Task: estimate the r2SCAN+D3(BJ) result for monoclinic Sn4SeS3Te4 (space group Cm, no. 8).
Answer: volume 28.4 Å³/atom

Q: What does LDA give for tetragonal PbCd2SeTe2 (space group I4/mmm, no. 139)?
A: The volume is 26.7 Å³/atom.